compound & space group & case & method & remark & ionization energy [eV] \\
\hline
Eu2CN2Cl2 & C2/m & (100) surface, 4.7 Å film & HSE12 & - & 4.53 \\
Cd$_2$MgS$_3$ (001) surface & Immm & 11.3-Å-thick slab & r2SCAN & - & 5.55 \\
Pb3CdS2Se2 & R-3m & (10-10) surface, 6.0 Å film & r2SCAN+rVV10 & - & 4.97 \\
SbBO$_3$ & - & $\mathrm{P_{Sb}}$ in a sheet, 1 in every 6 substituted & HISS & doubtful & 7.18 \\
InScS$_3$ & P2$_1$/m & 2D slab, thickness of 2 layers & r2SCAN+D3(BJ) & - & 6.70 \\
KHSeO3 & P-1 & (110) surface, 10.0 Å film & r2SCAN & - & 6.72 \\
PbRaTeO$_6$ (11-20) surface & P312 & 11.0-Å-thick slab & HSE06 & - & 7.95 \\
MgSiO3 post-perovskite & Cmcm & (110) surface, 7.7 Å film & r2SCAN+rVV10 & - & 6.33 \\
c-silicon (311) surface & - & 16.4-Å-thick slab passivated with hydrogen & HISS & - & 5.37 \\
Cu$_2$CsCl$_2$I (100) surface & P2$_1$/m & 7.1-Å-thick slab & HSE12s & - & 5.64 \\
Ga$_2$HgSe$_2$ & - & (010) slab, ~9 Å thick ({11-20} of the parent hexagonal lattice) & HSE06 & - & 5.25 \\
silver antimony sulfide (100) surface & P4mm & 11.0-Å-thick slab & WC & - & 4.80 \\